one manganese atom on free-standing monolayer 1H-WS2 with oxygen in place of one sulfur of the upper face, adatom arriving from the upper side, at its relaxed position
functional: r²SCAN+rVV10
remark: this method missed its lab check
height above the mid-plane of the sheet: 2.94 Å

isolated Pd atom on defective free-standing ML 1H-MoS2 (one V_S, upper S sublayer), adatom arriving from the upper side, at its relaxed position
functional: r²SCAN+rVV10
remark: this method missed its lab check
height above the mid-plane of the sheet: 1.90 Å

one Mg atom on free-standing monolayer 1T-HfS2 with one S vacancy in the upper face, where it lands from below
functional: r²SCAN+rVV10
remark: this method missed its lab check
height above the mid-plane of the sheet: -2.50 Å

one sodium atom on free-standing monolayer 1H-WS2 with oxygen in place of one sulfur of the upper face, at the top of the penetration barrier
functional: r²SCAN+rVV10
height above the mid-plane of the sheet: -0.16 Å
net atomic charge of Na from Bader analysis: 0.79 e
Hirshfeld atomic spin moment, Na: 0.01 Bohr magnetons
total magnetisation: 1 Bohr magnetons
shortest Na–O interatomic distance: 2.02 Å
shortest Na–W interatomic distance: 2.30 Å

isolated Ti atom on defective free-standing ML GaSe (one V_Se, upper face), at the top of the penetration barrier
functional: r²SCAN+rVV10
height above the mid-plane of the sheet: -3.31 Å
net atomic charge of Ti from Bader analysis: 1.34 e
Hirshfeld atomic spin moment, Ti: 1.20 Bohr magnetons
total magnetisation: 2 Bohr magnetons
shortest Ti–Se interatomic distance: 2.48 Å
shortest Ti–Ga interatomic distance: 2.48 Å

one Li atom on free-standing monolayer 1H-MoTe2 with O in place of one Te of the upper face, where it lands from above
functional: r²SCAN+rVV10
remark: this method missed its lab check
height above the mid-plane of the sheet: 2.71 Å

one tin atom on free-standing monolayer 1H-WSe2 with oxygen in place of one selenium of the upper face, at the top of the penetration barrier
functional: r²SCAN+rVV10
height above the mid-plane of the sheet: -0.96 Å
net atomic charge of Sn from Bader analysis: 0.70 e
Hirshfeld atomic spin moment, Sn: 0.00 Bohr magnetons
total magnetisation: 0 Bohr magnetons
shortest Sn–Se interatomic distance: 2.40 Å
shortest Sn–W interatomic distance: 2.52 Å

isolated Ag atom on defective free-standing ML GaSe (one V_Se, upper face), adatom arriving from the upper side, at its relaxed position
functional: r²SCAN+rVV10
remark: this method missed its lab check
height above the mid-plane of the sheet: 2.44 Å

isolated Cs atom on defective free-standing ML 1H-MoSe2 (one V_Se, upper Se sublayer), adsorbed state for incidence from below
functional: r²SCAN+rVV10
remark: this method missed its lab check
height above the mid-plane of the sheet: -4.55 Å

isolated Au atom on defective free-standing ML 1H-WSe2 (one V_Se, upper Se sublayer), adatom arriving from the upper side, at its relaxed position
functional: r²SCAN+rVV10
remark: this method missed its lab check
height above the mid-plane of the sheet: 1.87 Å

single Y atom on suspended single-layer 1T-HfSe2 with one V_Se in the top face, adsorbed state for incidence from below
functional: r²SCAN+rVV10
remark: this method missed its lab check
height above the mid-plane of the sheet: -2.68 Å

single Sn atom on suspended single-layer 1T-PtSe2 with one V_Se in the top face, adsorbed state for incidence from below
functional: r²SCAN+rVV10
remark: this method missed its lab check
height above the mid-plane of the sheet: -2.65 Å

one copper atom on free-standing monolayer 1H-MoSe2 with oxygen in place of one selenium of the upper face, at the top of the penetration barrier
functional: r²SCAN+rVV10
remark: the path crosses beside the opening
height above the mid-plane of the sheet: -0.04 Å
net atomic charge of Cu from Bader analysis: 0.16 e
Hirshfeld atomic spin moment, Cu: 0.12 Bohr magnetons
total magnetisation: 1 Bohr magnetons
shortest Cu–Mo interatomic distance: 2.30 Å
shortest Cu–Se interatomic distance: 2.48 Å

isolated Cs atom on defective free-standing ML 1H-TaS2 (one V_S, upper S sublayer), adatom arriving from the upper side, at its relaxed position
functional: rev-vdW-DF2
remark: the same calculation in r2SCAN+rVV10 missed its lab check
height above the mid-plane of the sheet: 3.15 Å

one iron atom on free-standing monolayer 1H-WS2 with oxygen in place of one sulfur of the upper face, adsorbed state for incidence from below
functional: r²SCAN+rVV10
remark: this method missed its lab check
height above the mid-plane of the sheet: -2.54 Å

one Ga atom on free-standing monolayer 1H-MoS2 with two neighbouring S vacancies in the upper face, where it lands from above
functional: r²SCAN+rVV10
remark: this method missed its lab check
height above the mid-plane of the sheet: 2.65 Å

isolated Na atom on defective free-standing ML GaSe (one V_Se, upper face), at the top of the penetration barrier
functional: r²SCAN+rVV10
height above the mid-plane of the sheet: -1.85 Å
net atomic charge of Na from Bader analysis: 0.79 e
Hirshfeld atomic spin moment, Na: 0.01 Bohr magnetons
total magnetisation: 1 Bohr magnetons
shortest Na–Se interatomic distance: 2.48 Å
shortest Na–Ga interatomic distance: 2.57 Å

isolated Co atom on defective free-standing ML GaSe (one V_Se, upper face), at the top of the penetration barrier
functional: r²SCAN+rVV10
height above the mid-plane of the sheet: -1.51 Å
net atomic charge of Co from Bader analysis: 0.24 e
Hirshfeld atomic spin moment, Co: 1.24 Bohr magnetons
total magnetisation: 1 Bohr magnetons
shortest Co–Ga interatomic distance: 2.33 Å
shortest Co–Se interatomic distance: 2.44 Å

one Cu atom on free-standing monolayer GaS with one S vacancy in the upper face, at the transition state for passing through
functional: r²SCAN+rVV10
height above the mid-plane of the sheet: -1.29 Å
net atomic charge of Cu from Bader analysis: 0.33 e
Hirshfeld atomic spin moment, Cu: 0.05 Bohr magnetons
total magnetisation: 1 Bohr magnetons
shortest Cu–Ga interatomic distance: 2.32 Å
shortest Cu–S interatomic distance: 2.33 Å

isolated Rh adatom on free-standing 1H-phase monolayer MoS2 with one S vacancy in the top surface, strained biaxially by +4% (tensile), at the top of the penetration barrier
functional: r²SCAN+rVV10
height above the mid-plane of the sheet: -0.96 Å
net atomic charge of Rh from Bader analysis: -0.05 e
Hirshfeld atomic spin moment, Rh: 0.03 Bohr magnetons
total magnetisation: 1 Bohr magnetons
shortest Rh–S interatomic distance: 2.21 Å
shortest Rh–Mo interatomic distance: 2.32 Å

single Ir atom on suspended single-layer 1T-HfSe2 with one V_Se in the top face, at the top of the penetration barrier
functional: r²SCAN+rVV10
height above the mid-plane of the sheet: 0.18 Å
net atomic charge of Ir from Bader analysis: -0.95 e
Hirshfeld atomic spin moment, Ir: 0.57 Bohr magnetons
total magnetisation: 1 Bohr magnetons
shortest Ir–Hf interatomic distance: 2.48 Å
shortest Ir–Se interatomic distance: 2.59 Å

isolated Co atom on defective free-standing ML 1H-NbS2 (one V_S, upper S sublayer), at the top of the penetration barrier
functional: rev-vdW-DF2
height above the mid-plane of the sheet: -0.18 Å
net atomic charge of Co from Bader analysis: 0.16 e
Hirshfeld atomic spin moment, Co: 0.28 Bohr magnetons
total magnetisation: 0.44 Bohr magnetons
shortest Co–S interatomic distance: 2.22 Å
shortest Co–Nb interatomic distance: 2.33 Å

single Mn atom on suspended single-layer 1T-SnS2 with one V_S in the top face, adatom arriving from the upper side, at its relaxed position
functional: r²SCAN+rVV10
remark: this method missed its lab check
height above the mid-plane of the sheet: 2.14 Å

isolated Nb atom on defective free-standing ML 1H-TaS2 (one V_S, upper S sublayer), adsorbed state for incidence from below
functional: rev-vdW-DF2
remark: the same calculation in r2SCAN+rVV10 missed its lab check
height above the mid-plane of the sheet: -2.24 Å

one Rh atom on free-standing monolayer 1H-TaS2 with one S vacancy in the upper face, at the transition state for passing through
functional: rev-vdW-DF2
height above the mid-plane of the sheet: 0.10 Å
net atomic charge of Rh from Bader analysis: -0.18 e
Hirshfeld atomic spin moment, Rh: 0.00 Bohr magnetons
total magnetisation: 0 Bohr magnetons
shortest Rh–S interatomic distance: 2.31 Å
shortest Rh–Ta interatomic distance: 2.56 Å

one V atom on a free-standing trigonal-prismatic (1H) WSe2 monolayer missing one Se atom from its upper face, adatom arriving from the upper side, at its relaxed position
functional: r²SCAN+rVV10
remark: this method missed its lab check
height above the mid-plane of the sheet: 1.89 Å

isolated Fe atom on defective free-standing ML GaSe (one V_Se, upper face), at the top of the penetration barrier
functional: r²SCAN+rVV10
height above the mid-plane of the sheet: -1.31 Å
net atomic charge of Fe from Bader analysis: 0.46 e
Hirshfeld atomic spin moment, Fe: 2.40 Bohr magnetons
total magnetisation: 2 Bohr magnetons
shortest Fe–Ga interatomic distance: 2.35 Å
shortest Fe–Se interatomic distance: 2.50 Å

one molybdenum atom on an unsupported 1H-WS2 monolayer with two neighbouring sulfur vacancies on the upper side, at the top of the penetration barrier
functional: r²SCAN+rVV10
height above the mid-plane of the sheet: -0.03 Å
net atomic charge of Mo from Bader analysis: 0.52 e
Hirshfeld atomic spin moment, Mo: 0.00 Bohr magnetons
total magnetisation: 0 Bohr magnetons
shortest Mo–W interatomic distance: 2.26 Å
shortest Mo–S interatomic distance: 2.36 Å

lone bismuth adatom on suspended monolayer 1H-MoS2 with one Mo and three of its coordinating S atoms missing, cut from the upper surface, adatom arriving from the upper side, at its relaxed position
functional: r²SCAN+rVV10
remark: this method missed its lab check
height above the mid-plane of the sheet: 1.88 Å

isolated Ag atom on defective free-standing ML 1H-MoSe2 (one V_Se, upper Se sublayer), adatom arriving from the upper side, at its relaxed position
functional: r²SCAN+rVV10
remark: this method missed its lab check
height above the mid-plane of the sheet: 2.05 Å

lone palladium adatom on suspended monolayer 1H-WSe2 with one W and three of its coordinating Se atoms missing, cut from the upper surface, at the top of the penetration barrier
functional: r²SCAN+rVV10
height above the mid-plane of the sheet: -1.32 Å
net atomic charge of Pd from Bader analysis: -0.07 e
Hirshfeld atomic spin moment, Pd: 0.00 Bohr magnetons
total magnetisation: 0 Bohr magnetons
shortest Pd–Se interatomic distance: 2.40 Å
shortest Pd–W interatomic distance: 2.64 Å

one Pt atom on free-standing monolayer 1T-TiS2 with one S vacancy in the upper face, at the transition state for passing through
functional: r²SCAN+rVV10
height above the mid-plane of the sheet: 0.16 Å
net atomic charge of Pt from Bader analysis: -0.50 e
shortest Pt–Ti interatomic distance: 2.41 Å
shortest Pt–S interatomic distance: 2.46 Å
deformation energy of the sheet: 0.87 eV